Calculated properties

- Bi2 Ni3 S2 in Pmm2: r²SCAN+rVV10 ρ 8.43 g cm⁻³, energy of cohesion 3.95 eV/atom, N(EF) 0.523 per eV per atom [experiment: Bi2 Ni3 S2 (parkerite, Pmc21): density 8.4 g/cm³]
- I6 Nb2 Se1 in C2/c: HSE calculated Eg (direct) 1.44 eV